r²SCAN predicts that a dilute Nd impurity in Nb4N5 in I4/m has a heat of solution of Nd on Nb's site of -0.91 eV, a heat of solution of Nd on Nb's site at saturation of 2.92 eV, a change of volume by one atom of Nd on Nb's site of 12.3 Å³ and a binding energy of Nd on Nb's site with a vacancy of 0.81 eV.